Simulation summary

Q: What does r²SCAN give for FePt9Sc2 (space group P4/mmm)?
A: The cell volume per atom is 15 Å³ per atom.

Q: What does r2SCAN+rVV10 shifted to the HSE06 gap give for AlPo (space group P63/mmc)?
A: The computed absorption edge offset above E_g is 0.69 eV, the direct optical absorption onset E_onset at 10 μm⁻¹ is 2.62 eV, the 589 nm absorption coefficient due to k-conserving transitions is 2.2 per μm and the maximum theoretical PV efficiency for a 0.5-micrometer-thick absorber (direct absorption only) is 21.2 %.

Q: What does r²SCAN give for Al4La3Pt2 (space group C2/m)?
A: The avg. Bader charge (La) is 1.37 e, the avg. Bader charge (Pt) is -3.12 e and the avg. Bader charge (Al) is 0.53 e.

Task: estimate the r²SCAN result for BiO4Sc (space group P2/c).
Answer: second-order elastic constant C44 59.9 GPa, second-order elastic constant C55 84.0 GPa, second-order elastic constant C66 99.4 GPa, second-order elastic constant C15 7.8 GPa, second-order elastic constant C25 -7.1 GPa and second-order elastic constant C35 16.9 GPa

Q: What does r2SCAN+rVV10 give for Sr3Ag2Sb4 (space group C2/m)?
A: The real dielectric function ε_1(633 nm) is 5.3 and the imaginary permittivity ε″ at 633 nm is 10.

Task: estimate the r²SCAN result for CaF9Hg2Rb3 (space group P-3m1).
Answer: cell volume per atom 18 Å³ per atom

Q: What does r²SCAN give for Y8AsP3Se4 (space group R-3m)?
A: The real dielectric function ε_1(633 nm) is 2.1 and the imaginary permittivity ε″ at 633 nm is 1.6.

Task: estimate the r²SCAN result for BaGa2Sn2 (space group I4/mmm).
Answer: electron occupation of the 5s subshell per tin atom 1.5, mean energy of the filled tin 5s states measured from the Fermi level -7.09 eV, electron occupation of the 5p subshell per tin atom 2.7 and mean energy of the filled tin 5p states measured from the Fermi level -2.97 eV